Simulation summary

Calculations on AuInSe2 (space group P3m1) with LAK (remark: doubtful: it includes the strain energy of another functional's geometry) yield an enthalpy of formation of -0.4 eV/atom. Calculations on LiAg2 (space group P2/m) with revTPSS (remark: doubtful: it includes the strain energy of another functional's geometry) yield an enthalpy of formation of -0.1 eV/atom. Calculations on NiCoRu2Si8 (space group Cm, #8) (-2% uniaxial strain along [010]) with PBE yield an average DOS within approximately ±0.4 eV of the Fermi level of 0.286 states/eV per atom. With PBEsol, we obtain for InS (space group I4/mcm, #140) (+0.75% uniaxial strain along [110]) an energy difference ΔE with respect to the unstrained lattice of 0.119 meV/atom and a σ_uniaxial (tensile > 0) of 0.254 GPa.